Crystal	Symmetry	Method	Mean atomic volume [Å^3/atom]
intermetallic Ir4Ni	I4/m, tetragonal	HSE06	13
CuLuSe2	P3m1	HSE06	28
LiScCl4	P2/m	PET-OMAD-S+D3(BJ) (machine-learned potential)	21
intermetallic TiZnAl2	I4/mmm, tetragonal	PBEsol	15